Computed values

At the BLYP level, VFe2S4 in Cm (remark: doubtful: a missing or small moment may come from starting with too little spin, or none) shows a density of electronic states g(E) within roughly 0.4 eV on either side of the Fermi level of 0.817 states/eV per atom and a mixing energy relative to V3S4 and Fe3S4 in the C2/m structure of 20.04 meV per atom.
According to r²SCAN+rVV10, RbMo3S3 in #176 has a calculated E_gap (HOMO-LUMO) of 0.000 eV.
According to r²SCAN+D3(BJ), the (11-20) face of rubidium hydrosulfide (RbHS) in #160 (7.7 Å film) has a surface energy γ of 0.28 J m-2.
At the HSE06 hybrid DFT level, Ca5ZnO6 in #12 shows a shortest interatomic distance d_min of 2.269 Å.